At the r2SCAN+rVV10 level, RbTlBr4 (I41/a) shows a V/N of 37.1 A^3/atom. At the r2SCAN level, LiLaMnTe3 (Cmcm) shows a formation enthalpy of -1.23 eV/atom. At the the learned potential PET-MAD, at its own relaxed structure and not DFT's level, Tc4CH (Cmcm) shows a MLIP-relaxed volume of 11.11 A^3/atom, a MLIP formation energy (MLIP-relaxed structures) of 0.019 eV/atom and a ML-potential decomposition energy (negative if stable, all structures relaxed with the same potential) of 103 meV atom⁻¹. At the HSE06 level, cesium tetrabromopalladate (C2/m) shows a calculated smallest direct band-gap energy Eg,dir of 2.89 eV.